First-principles data

crystal, space group, system, functional, remark, "E_bind (> 0 attractive, < 0 repulsive) [eV]"
cubic copper, "Fm-3m, #225", "Ta_Cu-N_i pair, separated by 1.90 Å, 4 host atoms adjacent to both, 5 Cu around N, 108-site supercell", PBEsol on rescaled r²SCAN geometries, not checked against measurements, 1.289